Simulation summary

r2SCAN+rVV10 run on polar orthorhombic (Pca21) Hf0.5Zr0.5O2 with Zn on 3.12% of the cation sites and compensating vacancies on 1.56% of the O sites, clamped to the polar phase's (001) plane at 0% biaxial strain, in its own lowest orientation, one quasi-random Zr16Hf15ZnO63 cell (remark: not checked against measurements) finished: minimum pseudocubic lattice parameter = 5.038 angstrom, intermediate edge length of the pseudocubic cell = 5.076 angstrom, longest pseudocubic axis = 5.243 angstrom
LDA run on orthorhombic Pbcn Hf0.5Zr0.5O2, +3% biaxial strain relative to the polar phase's (011) plane, lowest-energy orientation for this phase, one Hf16Zr16O64 SQS cell (remark: not checked against measurements) finished: minimum pseudocubic lattice parameter = 4.800 angstrom, intermediate edge length of the pseudocubic cell = 5.354 angstrom, longest pseudocubic axis = 5.603 angstrom
GGA-PBEsol run on lanthanum-doped ZrO2 in the polar Pca2_1 phase, La on 12.5% of cation sites with compensating V_O on 3.12% of O sites, +2% biaxial strain relative to the polar phase's (001) plane, lowest-energy orientation for this phase, one Zr28La4O62 SQS cell (remark: not checked against measurements; the best-oriented polar phase is strongly distorted) finished: minimum pseudocubic lattice parameter = 5.078 angstrom, intermediate edge length of the pseudocubic cell = 5.230 angstrom, longest pseudocubic axis = 5.362 angstrom
r²SCAN run on tetragonal (P42/nmc) HfO2 with uncompensated vacancies on 3.12% of the O sites, clamped to the polar phase's (111) plane at 0% biaxial strain, in its own lowest orientation, Hf32O62 cell (remark: not checked against measurements; the tetragonal cell has distorted in this method) finished: minimum pseudocubic lattice parameter = 5.076 angstrom
r2SCAN+rVV10 run on antipolar orthorhombic (Pbca) Hf0.5Zr0.5O2 with Si on 3.12% of the cation sites and Ce on 3.12% of the cation sites, stress-free, one quasi-random Hf15Zr15SiCeO64 cell (remark: not checked against measurements) finished: minimum pseudocubic lattice parameter = 5.015 angstrom, intermediate edge length of the pseudocubic cell = 5.078 angstrom, longest pseudocubic axis = 5.232 angstrom
r2SCAN+rVV10 run on vacancy-compensated P21/c ZrO2 with 6.25 cation% Al and 1.56% of the O sites empty (dopants filling adjacent cation layers in sequence, layer normal along c of the polar phase), Zr30Al2O63 cell at its equilibrium lattice parameters (remark: not checked against measurements) finished: minimum pseudocubic lattice parameter = 5.127 angstrom, intermediate edge length of the pseudocubic cell = 5.186 angstrom, longest pseudocubic axis = 5.313 angstrom
LDA run on antipolar orthorhombic (Pbca) HfO2 with Gd on 6.25% of the cation sites and compensating vacancies on 1.56% of the O sites, clamped to the polar phase's (111) plane at +1% biaxial strain, in its own lowest orientation, one quasi-random Hf30Gd2O63 cell (remark: not checked against measurements) finished: minimum pseudocubic lattice parameter = 5.025 angstrom, intermediate edge length of the pseudocubic cell = 5.046 angstrom, longest pseudocubic axis = 5.202 angstrom
r²SCAN run on tetragonal Hf0.5Zr0.5O2:Ga,P (P42/nmc, 3.12% Ga and 3.12% P relative to all cations), stress-free, Hf15Zr15GaPO64 SQS supercell, one configuration (remark: not checked against measurements) finished: minimum pseudocubic lattice parameter = 5.068 angstrom, intermediate edge length of the pseudocubic cell = 5.076 angstrom, longest pseudocubic axis = 5.214 angstrom
r2SCAN+rVV10 run on Ba-W co-doped m-Hf0.5Zr0.5O2 (P21/c), 6.25 cat% Ba and 6.25 cat% W, stress-free, Hf14Zr14Ba2W2O64 SQS supercell, one configuration (remark: not checked against measurements) finished: minimum pseudocubic lattice parameter = 5.160 angstrom, intermediate edge length of the pseudocubic cell = 5.201 angstrom, longest pseudocubic axis = 5.428 angstrom
LDA run on yttrium-doped HfO2 in the polar Pca2_1 phase, Y on 12.5% of cation sites with compensating V_O on 3.12% of O sites, -2% biaxial strain relative to the polar phase's (001) plane, lowest-energy orientation for this phase, one Hf28Y4O62 SQS cell (remark: not checked against measurements) finished: minimum pseudocubic lattice parameter = 4.916 angstrom, intermediate edge length of the pseudocubic cell = 5.084 angstrom, longest pseudocubic axis = 5.229 angstrom
GGA-PBEsol run on nitrogen-doped Hf0.5Zr0.5O2, monoclinic P21/c polymorph, 3.12% anion-site substitution, 1.56% of O sites vacant as compensation, +2% biaxial strain relative to the polar phase's (111) plane, lowest-energy orientation for this phase, one Hf16Zr16O61N2 SQS cell (remark: not checked against measurements) finished: minimum pseudocubic lattice parameter = 4.954 angstrom, intermediate edge length of the pseudocubic cell = 5.115 angstrom, longest pseudocubic axis = 5.318 angstrom
r²SCAN run on lithium-doped HfO2, antipolar orthorhombic phase (Pbca), 6.25% of cation sites doped, 4.69% of oxygen sites vacant as compensation, stress-free, Hf30Li2O61 SQS supercell, one configuration (remark: not checked against measurements) finished: minimum pseudocubic lattice parameter = 4.994 angstrom, intermediate edge length of the pseudocubic cell = 5.101 angstrom, longest pseudocubic axis = 5.214 angstrom